Relaxed structures from a DFT study of Mn on Ga's site at the perfect basal screw dislocation in GaN (P63mc)

They can include metastable forms and reference structures, such as a clean host or a free molecule. Learned potentials proposed many of the starting structures, and made any amorphous part.

The defect in the perfect supercell (Ga287MnN288, charge +1, net moment 3 μB), relaxed in r2SCAN:
576
Lattice="16.5425 -15.5511 0 16.5425 15.5511 0 0 0 12.7345" pbc="T T T"
Ga 14.7 -12.96 0.001
N 14.707 -11.014 0
N 20.208 -11.037 -0.001
Ga 12.865 -10.371 0
Ga 18.379 -10.373 -0.001
N 12.869 -8.42 0
N 18.38 -8.428 0
N 23.893 -8.421 0
Ga 9.192 -7.781 0
Ga 14.707 -7.783 0
Ga 20.218 -7.779 0
N 9.191 -5.827 0
N 14.707 -5.831 0
N 20.218 -5.829 0
N 25.731 -5.827 0
Ga 7.355 -5.19 0
Ga 12.869 -5.189 0
Ga 18.381 -5.186 0
Ga 23.893 -5.189 0
N 7.35 -3.234 -0.001
N 12.867 -3.236 0
N 18.381 -3.235 0
N 23.895 -3.236 0
N 29.414 -3.233 0.001
Ga 3.664 -2.625 -0.001
Ga 9.192 -2.598 0
Ga 14.705 -2.596 0
Ga 20.218 -2.595 0
Ga 25.732 -2.597 0
N 9.182 -0.644 -0.001
N 14.704 -0.643 0
N 20.219 -0.642 0
N 25.735 -0.644 0
N 31.262 -0.642 0.002
Mn 1.815 -0.037 0.002
Ga 12.866 -0.004 0
Ga 18.381 -0.003 0
Ga 23.895 -0.004 0
Ga 29.408 -0.005 0.001
N 7.348 1.948 -0.001
N 12.865 1.949 0
N 23.896 1.949 0
N 29.413 1.947 0
N 18.381 1.951 0
Ga 9.192 2.588 -0.001
Ga 14.704 2.588 0
Ga 20.219 2.588 0
Ga 25.732 2.587 0
N 9.188 4.539 0
N 14.703 4.543 0
N 20.219 4.543 0
N 25.734 4.541 0
Ga 7.352 5.18 -0.001
Ga 12.866 5.18 0
Ga 18.38 5.18 0
Ga 23.895 5.179 0
N 12.866 7.135 0
N 18.381 7.137 0
N 23.896 7.134 0
Ga 9.189 7.771 0
Ga 14.704 7.772 0
Ga 20.219 7.77 0
N 14.707 9.732 0
N 20.217 9.731 0
Ga 12.864 10.362 0.001
Ga 18.377 10.351 0.001
N 18.372 12.32 0.003
Ga 14.704 12.954 0.002
N 15.621 -13.605 1.595
Ga 17.452 -12.983 1.619
N 11.95 -11.012 1.592
N 17.467 -11.038 1.585
Ga 15.624 -10.377 1.591
Ga 21.136 -10.376 1.592
N 10.111 -8.419 1.591
N 15.628 -8.427 1.591
N 21.134 -8.427 1.589
Ga 11.949 -7.78 1.592
Ga 17.462 -7.779 1.591
Ga 22.974 -7.781 1.591
N 6.432 -5.823 1.591
N 11.949 -5.828 1.591
N 17.462 -5.83 1.591
N 22.974 -5.829 1.592
Ga 10.112 -5.189 1.591
Ga 15.624 -5.188 1.591
Ga 21.137 -5.188 1.592
Ga 26.65 -5.189 1.592
N 4.588 -3.224 1.588
N 10.109 -3.235 1.591
N 15.624 -3.236 1.591
N 21.137 -3.236 1.591
N 26.653 -3.235 1.592
Ga 6.435 -2.6 1.59
Ga 11.949 -2.597 1.591
Ga 17.462 -2.595 1.592
Ga 22.975 -2.596 1.592
Ga 28.489 -2.598 1.593
N 0.955 -0.617 1.613
N 6.41 -0.643 1.582
N 11.944 -0.644 1.591
N 17.461 -0.642 1.592
N 22.977 -0.643 1.592
N 28.495 -0.644 1.592
Ga 4.584 0.003 1.617
Ga 10.109 -0.005 1.59
Ga 15.624 -0.004 1.591
Ga 21.138 -0.004 1.592
Ga 26.651 -0.005 1.592
Ga 32.155 0.003 1.599
N 4.589 1.944 1.593
N 10.107 1.948 1.591
N 26.654 1.948 1.592
N 15.623 1.95 1.591
N 21.138 1.95 1.592
Ga 6.438 2.589 1.591
Ga 11.947 2.588 1.591
Ga 17.461 2.589 1.592
Ga 22.976 2.588 1.592
Ga 28.488 2.588 1.592
N 6.429 4.537 1.59
N 11.946 4.541 1.591
N 17.461 4.544 1.592
N 22.977 4.542 1.592
Ga 10.109 5.179 1.591
Ga 15.623 5.179 1.592
Ga 21.138 5.179 1.592
Ga 26.652 5.179 1.592
N 10.108 7.132 1.591
N 15.623 7.136 1.592
N 21.138 7.136 1.591
Ga 11.946 7.771 1.592
Ga 17.46 7.769 1.593
Ga 22.977 7.771 1.592
N 11.947 9.725 1.592
N 17.461 9.728 1.594
Ga 15.623 10.362 1.594
Ga 21.139 10.36 1.593
N 15.629 12.327 1.595
Ga 17.464 12.942 1.605
N 18.384 -13.604 3.195
Ga 14.698 -12.961 3.192
N 14.707 -11.013 3.183
N 20.219 -11.013 3.184
Ga 12.866 -10.371 3.184
Ga 18.381 -10.375 3.184
N 12.869 -8.42 3.183
N 18.379 -8.426 3.181
N 23.892 -8.42 3.183
Ga 9.192 -7.781 3.183
Ga 14.706 -7.781 3.183
Ga 20.218 -7.781 3.182
N 9.191 -5.827 3.183
N 14.706 -5.829 3.182
N 20.218 -5.83 3.183
N 25.732 -5.827 3.183
Ga 7.355 -5.19 3.184
Ga 12.868 -5.189 3.183
Ga 18.381 -5.187 3.183
Ga 23.893 -5.188 3.183
N 7.35 -3.234 3.181
N 12.867 -3.236 3.183
N 18.381 -3.235 3.183
N 23.895 -3.236 3.183
N 29.41 -3.235 3.184
Ga 3.679 -2.601 3.192
Ga 9.192 -2.598 3.182
Ga 14.705 -2.596 3.183
Ga 20.218 -2.595 3.183
Ga 25.732 -2.597 3.184
N 3.675 -0.646 3.194
N 9.183 -0.644 3.179
N 14.704 -0.643 3.183
N 20.219 -0.642 3.184
N 25.735 -0.644 3.183
N 31.254 -0.644 3.185
Ga 1.85 0.002 3.227
Ga 7.349 -0.006 3.182
Ga 12.866 -0.004 3.182
Ga 18.381 -0.003 3.184
Ga 23.895 -0.005 3.184
Ga 29.406 -0.005 3.185
N 7.348 1.946 3.181
N 12.865 1.949 3.183
N 23.896 1.949 3.183
N 29.41 1.947 3.184
N 18.381 1.951 3.183
Ga 3.679 2.594 3.192
Ga 9.191 2.587 3.182
Ga 14.704 2.588 3.183
Ga 20.219 2.588 3.184
Ga 25.732 2.587 3.184
N 9.187 4.539 3.182
N 14.703 4.542 3.183
N 20.219 4.543 3.184
N 25.735 4.54 3.183
Ga 7.352 5.18 3.183
Ga 12.865 5.179 3.183
Ga 18.381 5.179 3.184
Ga 23.896 5.179 3.183
N 12.865 7.133 3.184
N 18.381 7.135 3.184
N 23.896 7.133 3.183
Ga 9.189 7.771 3.183
Ga 14.703 7.77 3.184
Ga 20.22 7.769 3.184
N 14.704 9.727 3.184
N 20.22 9.728 3.184
Ga 12.864 10.361 3.185
Ga 18.381 10.357 3.188
N 18.382 12.319 3.188
Ga 14.702 12.951 3.19
N 15.624 -13.604 4.777
Ga 17.457 -12.958 4.784
N 11.95 -11.011 4.775
N 17.461 -11.01 4.775
Ga 15.622 -10.368 4.777
Ga 21.14 -10.368 4.777
N 10.111 -8.419 4.775
N 15.624 -8.419 4.775
N 21.137 -8.419 4.774
Ga 11.949 -7.78 4.775
Ga 17.462 -7.779 4.774
Ga 22.976 -7.779 4.775
N 6.435 -5.827 4.775
N 11.949 -5.827 4.775
N 17.462 -5.829 4.774
N 22.975 -5.827 4.775
Ga 10.112 -5.189 4.775
Ga 15.624 -5.188 4.775
Ga 21.137 -5.188 4.775
Ga 26.65 -5.189 4.776
N 4.598 -3.237 4.776
N 10.109 -3.236 4.774
N 15.624 -3.235 4.775
N 21.137 -3.235 4.775
N 26.652 -3.236 4.776
Ga 6.438 -2.6 4.776
Ga 11.949 -2.597 4.774
Ga 17.462 -2.595 4.775
Ga 22.975 -2.596 4.775
Ga 28.487 -2.599 4.777
N 0.916 -0.647 4.789
N 6.435 -0.645 4.775
N 11.945 -0.644 4.774
N 17.461 -0.642 4.775
N 22.977 -0.643 4.776
N 28.493 -0.645 4.776
Ga 4.604 -0.004 4.784
Ga 10.109 -0.006 4.773
Ga 15.623 -0.004 4.775
Ga 21.138 -0.004 4.776
Ga 26.651 -0.005 4.776
Ga 32.164 -0.004 4.783
N 4.597 1.947 4.775
N 10.107 1.947 4.774
N 15.623 1.95 4.775
N 21.138 1.95 4.775
N 26.653 1.948 4.775
Ga 6.437 2.589 4.776
Ga 11.947 2.587 4.774
Ga 17.461 2.588 4.775
Ga 22.976 2.587 4.775
Ga 28.487 2.588 4.777
N 6.432 4.539 4.775
N 11.945 4.54 4.775
N 17.461 4.542 4.775
N 22.977 4.541 4.775
Ga 10.109 5.179 4.775
Ga 15.623 5.179 4.775
Ga 21.139 5.178 4.775
Ga 26.652 5.179 4.775
N 10.107 7.132 4.775
N 15.623 7.134 4.775
N 21.139 7.134 4.775
Ga 11.945 7.77 4.776
Ga 17.461 7.768 4.776
Ga 22.978 7.769 4.776
N 11.946 9.724 4.776
N 17.461 9.725 4.777
Ga 15.622 10.359 4.777
Ga 21.142 10.358 4.777
N 15.624 12.315 4.778
Ga 17.459 12.95 4.783
N 18.384 -13.603 6.367
Ga 14.7 -12.962 6.367
N 14.705 -11.011 6.367
N 20.218 -11.011 6.366
Ga 12.866 -10.371 6.367
Ga 18.382 -10.367 6.366
N 12.868 -8.419 6.367
N 18.381 -8.418 6.367
N 23.893 -8.419 6.367
Ga 9.193 -7.781 6.367
Ga 14.704 -7.778 6.367
Ga 20.219 -7.777 6.367
N 9.193 -5.827 6.367
N 14.706 -5.827 6.367
N 20.219 -5.827 6.367
N 25.732 -5.827 6.367
Ga 7.356 -5.191 6.367
Ga 12.868 -5.188 6.367
Ga 18.381 -5.187 6.367
Ga 23.894 -5.188 6.367
N 7.354 -3.237 6.367
N 12.866 -3.235 6.367
N 18.38 -3.235 6.367
N 23.895 -3.235 6.367
N 29.408 -3.236 6.368
Ga 3.679 -2.601 6.367
Ga 9.194 -2.598 6.367
Ga 14.705 -2.596 6.367
Ga 20.218 -2.596 6.367
Ga 25.732 -2.597 6.368
N 3.677 -0.646 6.366
N 9.192 -0.645 6.366
N 14.703 -0.643 6.367
N 20.219 -0.643 6.367
N 25.736 -0.644 6.368
N 31.246 -0.645 6.37
Ga 1.842 -0.004 6.368
Ga 7.359 -0.005 6.366
Ga 12.865 -0.005 6.367
Ga 18.381 -0.004 6.367
Ga 23.895 -0.005 6.368
Ga 29.406 -0.005 6.368
N 7.353 1.947 6.366
N 12.864 1.949 6.367
N 23.896 1.949 6.367
N 29.409 1.948 6.368
N 18.38 1.95 6.367
Ga 3.679 2.591 6.366
Ga 9.193 2.587 6.366
Ga 14.704 2.587 6.367
Ga 20.219 2.588 6.367
Ga 25.732 2.587 6.368
N 9.189 4.54 6.367
N 14.703 4.542 6.367
N 20.219 4.542 6.367
N 25.735 4.54 6.367
Ga 7.354 5.181 6.367
Ga 12.865 5.178 6.367
Ga 18.381 5.178 6.367
Ga 23.896 5.178 6.367
N 12.865 7.133 6.367
N 18.381 7.134 6.368
N 23.897 7.132 6.367
Ga 9.189 7.771 6.367
Ga 14.702 7.769 6.368
Ga 20.22 7.768 6.367
N 14.703 9.724 6.368
N 20.22 9.724 6.367
Ga 12.864 10.361 6.368
Ga 18.382 10.358 6.368
N 18.384 12.313 6.369
Ga 14.7 12.952 6.368
Ga 17.458 -12.956 7.948
Ga 4.607 -0.004 7.947
N 15.625 -13.603 7.958
N 11.95 -11.012 7.96
N 17.461 -11.01 7.958
Ga 15.622 -10.368 7.957
Ga 21.141 -10.368 7.956
N 10.111 -8.419 7.959
N 15.624 -8.419 7.959
N 21.137 -8.419 7.959
Ga 11.949 -7.78 7.959
Ga 17.462 -7.779 7.959
Ga 22.976 -7.778 7.959
N 6.435 -5.827 7.959
N 11.949 -5.827 7.959
N 17.462 -5.828 7.959
N 22.975 -5.827 7.959
Ga 10.112 -5.189 7.959
Ga 15.624 -5.188 7.959
Ga 21.137 -5.188 7.959
Ga 26.65 -5.189 7.959
N 4.598 -3.237 7.958
N 10.109 -3.236 7.96
N 15.623 -3.235 7.959
N 21.137 -3.235 7.959
N 26.652 -3.235 7.96
Ga 6.438 -2.6 7.957
Ga 11.949 -2.597 7.959
Ga 17.462 -2.595 7.959
Ga 22.975 -2.596 7.959
Ga 28.488 -2.599 7.96
N 0.918 -0.646 7.951
N 6.436 -0.646 7.957
N 11.945 -0.644 7.96
N 17.461 -0.642 7.959
N 22.977 -0.643 7.96
N 28.495 -0.644 7.962
Ga 10.11 -0.005 7.96
Ga 15.623 -0.004 7.959
Ga 21.138 -0.004 7.959
Ga 26.652 -0.005 7.961
Ga 32.166 -0.003 7.955
N 4.598 1.947 7.956
N 10.107 1.947 7.959
N 15.622 1.95 7.959
N 21.138 1.95 7.959
N 26.653 1.948 7.96
Ga 6.438 2.589 7.956
Ga 11.948 2.587 7.959
Ga 17.461 2.588 7.959
Ga 22.976 2.587 7.959
Ga 28.488 2.588 7.959
N 6.433 4.54 7.958
N 11.946 4.54 7.959
N 17.461 4.542 7.959
N 22.977 4.541 7.959
Ga 10.109 5.179 7.959
Ga 15.623 5.179 7.959
Ga 21.139 5.178 7.959
Ga 26.652 5.179 7.959
N 10.107 7.132 7.959
N 15.623 7.134 7.96
N 21.139 7.134 7.96
Ga 11.945 7.77 7.959
Ga 17.461 7.769 7.959
Ga 22.978 7.769 7.959
N 11.947 9.724 7.96
N 17.462 9.726 7.96
Ga 15.622 10.36 7.958
Ga 21.142 10.358 7.957
N 15.624 12.316 7.959
Ga 17.459 12.95 7.954
N 18.386 -13.602 9.538
Ga 14.699 -12.96 9.544
N 20.219 -11.012 9.549
Ga 18.382 -10.374 9.549
Ga 3.68 -2.6 9.542
N 3.679 -0.645 9.537
Ga 1.857 0.006 9.508
Ga 7.351 -0.005 9.55
Ga 3.681 2.595 9.54
Ga 18.381 10.358 9.549
N 18.383 12.322 9.55
Ga 14.704 12.952 9.548
N 14.707 -11.012 9.551
Ga 12.866 -10.371 9.551
N 12.869 -8.42 9.551
N 18.379 -8.425 9.553
N 23.893 -8.42 9.551
Ga 9.192 -7.781 9.551
Ga 14.706 -7.78 9.551
Ga 20.218 -7.781 9.551
N 9.191 -5.827 9.551
N 14.706 -5.829 9.552
N 20.218 -5.83 9.551
N 25.732 -5.827 9.551
Ga 7.355 -5.19 9.55
Ga 12.868 -5.188 9.551
Ga 18.381 -5.187 9.551
Ga 23.893 -5.188 9.551
N 7.35 -3.234 9.553
N 12.867 -3.236 9.551
N 18.381 -3.235 9.551
N 23.895 -3.235 9.552
N 29.412 -3.234 9.552
Ga 9.192 -2.598 9.551
Ga 14.705 -2.596 9.551
Ga 20.218 -2.595 9.551
Ga 25.732 -2.597 9.552
N 9.184 -0.644 9.553
N 14.704 -0.643 9.551
N 20.219 -0.642 9.551
N 25.735 -0.644 9.552
N 31.261 -0.643 9.556
Ga 12.866 -0.004 9.551
Ga 18.381 -0.003 9.551
Ga 23.895 -0.005 9.551
Ga 29.409 -0.005 9.553
N 7.349 1.946 9.551
N 12.865 1.949 9.551
N 23.896 1.949 9.551
N 29.411 1.947 9.551
N 18.38 1.951 9.551
Ga 9.192 2.587 9.55
Ga 14.704 2.588 9.551
Ga 20.219 2.588 9.551
Ga 25.733 2.587 9.551
N 9.188 4.539 9.551
N 14.703 4.542 9.551
N 20.219 4.543 9.551
N 25.735 4.54 9.551
Ga 7.352 5.18 9.55
Ga 12.866 5.179 9.551
Ga 18.381 5.179 9.551
Ga 23.896 5.179 9.551
N 12.866 7.134 9.551
N 18.381 7.136 9.551
N 23.896 7.133 9.552
Ga 9.189 7.771 9.551
Ga 14.703 7.771 9.551
Ga 20.22 7.77 9.551
N 14.705 9.729 9.553
N 20.219 9.729 9.551
Ga 12.864 10.362 9.551
N 15.623 -13.604 11.141
Ga 17.453 -12.98 11.113
N 11.95 -11.012 11.143
N 17.467 -11.035 11.148
Ga 15.624 -10.376 11.143
Ga 21.136 -10.375 11.141
N 10.112 -8.419 11.143
N 15.627 -8.427 11.143
N 21.135 -8.426 11.145
Ga 11.949 -7.78 11.143
Ga 17.462 -7.779 11.142
Ga 22.974 -7.781 11.143
N 6.432 -5.823 11.143
N 11.949 -5.828 11.143
N 17.462 -5.829 11.143
N 22.974 -5.829 11.143
Ga 10.112 -5.189 11.143
Ga 15.624 -5.188 11.143
Ga 21.137 -5.188 11.143
Ga 26.65 -5.189 11.143
N 4.589 -3.224 11.146
N 10.109 -3.235 11.143
N 15.624 -3.236 11.143
N 21.137 -3.236 11.143
N 26.654 -3.235 11.143
Ga 6.436 -2.6 11.143
Ga 11.949 -2.597 11.143
Ga 17.462 -2.595 11.142
Ga 22.975 -2.596 11.143
Ga 28.489 -2.598 11.143
N 0.971 -0.608 11.133
N 6.414 -0.644 11.148
N 11.945 -0.644 11.143
N 17.461 -0.642 11.143
N 22.977 -0.643 11.143
N 28.496 -0.644 11.145
Ga 4.588 0.003 11.113
Ga 10.109 -0.005 11.143
Ga 15.624 -0.004 11.143
Ga 21.138 -0.003 11.143
Ga 26.652 -0.005 11.143
Ga 32.157 0.007 11.144
N 4.591 1.945 11.137
N 10.107 1.948 11.143
N 26.654 1.948 11.143
N 15.623 1.95 11.143
N 21.138 1.95 11.143
Ga 6.439 2.589 11.14
Ga 11.948 2.588 11.143
Ga 17.461 2.589 11.143
Ga 22.976 2.588 11.143
Ga 28.489 2.588 11.143
N 6.429 4.538 11.143
N 11.946 4.541 11.143
N 17.461 4.544 11.143
N 22.977 4.542 11.143
Ga 10.109 5.179 11.142
Ga 15.623 5.18 11.143
Ga 21.138 5.179 11.143
Ga 26.652 5.179 11.143
N 10.108 7.132 11.143
N 15.623 7.136 11.143
N 21.138 7.136 11.143
Ga 11.946 7.771 11.143
Ga 17.461 7.769 11.142
Ga 22.977 7.77 11.143
N 11.947 9.726 11.143
N 17.462 9.729 11.142
Ga 15.623 10.363 11.142
Ga 21.139 10.36 11.142
N 15.632 12.33 11.143
Ga 17.468 12.941 11.137
N 18.368 -13.71 12.73
N 3.599 -0.615 12.726
Ga 7.349 -0.003 12.733
Ga 3.695 2.571 12.731
